First-principles data

- (110) Hg2CuTi-type Mn2CoGa surface, thickness t = 4.0 Å: HISS net magnetization 2.51 μ_B/atom